Simulation summary

* NiSnB2O6 [R-3]: HSE06 formation energy -2.1 eV per atom